Simulation summary

gallium monoselenide, atomically thin sheet; DFT-PBEsol; electron affinity (EA) 3.74 eV
Bi2SeTe2, sheet; revPBE; electron affinity (EA) 4.55 eV
Sb₂Se₂Te, atomically thin sheet, ε_biax = -1.5% in plane; DFT-PBEsol (remark: doubtful); electron affinity (EA) 4.52 eV
molybdic anhydride, atomically thin sheet, in-plane uniaxial ε = -0.5%, ⊥ shortest lattice translation; HSE03; electron affinity (EA) 6.61 eV
Sn₂SSe₃, atomically thin sheet; DFT-PBEsol (remark: doubtful: the cells may differ in a second way, such as a distortion that only some of them made, so their differences needn't come from the stated change); electron affinity (EA) 5.34 eV
Sb₄S₃Se₃, atomically thin sheet, ε_biax = +2% in plane; DFT-HSE06 (remark: doubtful); electron affinity (EA) 4.64 eV
Ge2SSe, sheet, +2% biaxial strain in its plane; DFT-HSE06; electron affinity (EA) 3.19 eV
SnPtS₂Se₂, atomically thin sheet, ε_biax = +1.6% in plane; optB88-vdW; electron affinity (EA) 5.03 eV